a C dangling bond (backed by three Si) near the interface of SiO2 on 4H-SiC(11-20) (0.8 Å into the 4H-SiC from interface 1, total charge 0, reaction: C• + H2 → C-H + H) was studied in DFT-HSE06 (remark: one path at one site in one model; this method missed its lab check), where its E_IS − E(DB⁰) − E(H2, gas) equals 0.27 eV, its relative energy of the transition state (zero: separated neutral dangling bond and H2 gas molecule) equals 0.60 eV, its final-state energy relative to the isolated neutral dangling bond and gas-phase H2 equals 0.13 eV and its E(separated products) − E(separated reactants) equals 0.06 eV.
Within HISS, a Si dangling bond (backed by two Si and one Ge) near the interface of nitrided SiO2 on Si0.75Ge0.25(110) strained to Si (0.6 Å into the Si0.75Ge0.25 from interface 1, total charge 0, reaction: Si• + H2 → Si-H + H) (remark: one path at one site in one model; the released atom ends up bonded, not free; an end point may not be fully relaxed; the same calculation in HSE06 missed its lab check) is found to have an E_IS − E(DB⁰) − E(H2, gas) of 0.26 eV and an E(separated products) − E(separated reactants) of 1.04 eV.
Within r2SCAN+rVV10, the Ge3≡Ge• center near the Ge(001)/nitrided GeO2 interface (0.9 Å into the Ge from interface 1, total charge 0, reaction: Ge• + H2 → Ge-H + H) (remark: one path at one site in one model; the released atom ends up bonded, not free; an end point may not be fully relaxed; not checked against measurements) is found to have an E_IS − E(DB⁰) − E(H2, gas) of 0.15 eV and an E(separated products) − E(separated reactants) of 1.60 eV.
A Si dangling bond (backed by three Si, a centre of the Pb family) near the interface of SiO2/Si(110) (0.7 Å into the Si from interface 2, total charge 0, reaction: Si• + H2 → Si-H + H) was studied in HISS (remark: one path at one site in one model; the bonds that change differ from those named; the released atom ends up bonded, not free; the same calculation in HSE06 missed its lab check), where its E_IS − E(DB⁰) − E(H2, gas) equals 0.46 eV, its relative energy of the transition state (zero: separated neutral dangling bond and H2 gas molecule) equals 1.54 eV, its final-state energy relative to the isolated neutral dangling bond and gas-phase H2 equals 0.90 eV and its E(separated products) − E(separated reactants) equals 1.10 eV.
Within r2SCAN+rVV10, a Ge dangling bond (backed by three Ge) near the interface of Al2O3 on Ge(001) (0.6 Å into the Ge from interface 2, the lower (001) face of Ge against Al2O3, total charge 0, reaction: Ge• + H2 → Ge-H + H) (remark: one path at one site in one model; the released atom ends up bonded, not free; an end point may not be fully relaxed; not checked against measurements) is found to have an E_IS − E(DB⁰) − E(H2, gas) of 0.07 eV, a relative energy of the transition state (zero: separated neutral dangling bond and H2 gas molecule) of 1.46 eV and an E(separated products) − E(separated reactants) of 1.63 eV.
Within DFT-HSE06, silicon dangling bond with two Si neighbors and one O neighbor, near the interface of a Hf0.5Zr0.5O2/SiO2 bilayer on Si(001) (0.6 Å into the Si from interface 1, the upper (001) face of Si against SiO2, total charge 0, reaction: Si• + H2 → Si-H + H) (remark: one path at one site in one model; the released atom ends up bonded, not free; this method missed its lab check) is found to have an E_IS − E(DB⁰) − E(H2, gas) of 0.15 eV, a relative energy of the transition state (zero: separated neutral dangling bond and H2 gas molecule) of 1.02 eV, a final-state energy relative to the isolated neutral dangling bond and gas-phase H2 of 0.29 eV and an E(separated products) − E(separated reactants) of 1.01 eV.
a threefold-coordinated Si atom with one dangling bond and three N neighbours, near the interface between Si3N4 and GaN(1-100) (5.0 Å into the amorphous Si3N4 from interface 2, total charge 0, reaction: Si• + H2 → Si-H + H) was studied in RPBE (remark: one path at one site in one model; the released atom ends up bonded, not free; an end point may not be fully relaxed; the bonds that change differ from those named; not checked against measurements), where its E_IS − E(DB⁰) − E(H2, gas) equals 1.02 eV and its E(separated products) − E(separated reactants) equals 1.10 eV.
Within HISS, a Si dangling bond (backed by three Si, a centre of the Pb family) near the interface of Si4O5N2/Si(001) (0.9 Å into the Si from interface 1, total charge 0, reaction: Si• + H2 → Si-H + H) (remark: one path at one site in one model; the released atom ends up bonded, not free; the reactants have a lower arrangement; the same calculation in HSE06 missed its lab check) is found to have an E_IS − E(DB⁰) − E(H2, gas) of 0.75 eV.
Within HISS, a threefold-coordinated Ga atom with one dangling bond and three N neighbours, near the interface between HfO2 and GaN(0001) (0.7 Å into the GaN from interface 1, the Ga face, (0001), of GaN against HfO2, total charge 0, reaction: Ga• + H2 → Ga-H + H) (remark: one path at one site in one model; the released atom ends up bonded, not free; not checked against measurements) is found to have an E_IS − E(DB⁰) − E(H2, gas) of 0.27 eV and an E(separated products) − E(separated reactants) of 0.94 eV.
Within DFT-HSE06, a Si dangling bond back-bonded to three Si atoms near the HfO2/Si(001) interface (0.7 Å into the Si from interface 2, the lower (001) face of Si against HfO2, total charge 0, reaction: Si• + H2 → Si-H + H) (remark: one path at one site in one model; the bonds that change differ from those named; the released atom ends up bonded, not free; this method missed its lab check) is found to have an E_IS − E(DB⁰) − E(H2, gas) of 0.07 eV, a relative energy of the transition state (zero: separated neutral dangling bond and H2 gas molecule) of 0.91 eV, a final-state energy relative to the isolated neutral dangling bond and gas-phase H2 of 0.04 eV and an E(separated products) − E(separated reactants) of 1.11 eV.
Within LC-ωPBE, a Si dangling bond back-bonded to three Si atoms near the Al2O3/Si(001) interface (0.9 Å into the Si from interface 1, the upper (001) face of Si against Al2O3, total charge 0, reaction: Si• + H2 → Si-H + H) (remark: one path at one site in one model; the bonds that change differ from those named; the released atom ends up bonded, not free; the same calculation in HSE06 missed its lab check) is found to have an E_IS − E(DB⁰) − E(H2, gas) of 0.36 eV, a relative energy of the transition state (zero: separated neutral dangling bond and H2 gas molecule) of 1.41 eV, a final-state energy relative to the isolated neutral dangling bond and gas-phase H2 of -0.35 eV and an E(separated products) − E(separated reactants) of 1.22 eV.
Within DFT-HSE06, a Si dangling bond (backed by two Si and one Ge, a model of the Pb1 centre) near the interface of SiO2 on Si0.5Ge0.5(001) strained to Si (1.0 Å into the Si0.5Ge0.5 from interface 1, total charge 0, reaction: Si• + H2 → Si-H + H) (remark: one path at one site in one model; this method missed its lab check) is found to have an E_IS − E(DB⁰) − E(H2, gas) of 0.17 eV, a relative energy of the transition state (zero: separated neutral dangling bond and H2 gas molecule) of 1.39 eV, a final-state energy relative to the isolated neutral dangling bond and gas-phase H2 of 1.23 eV and an E(separated products) − E(separated reactants) of 1.21 eV.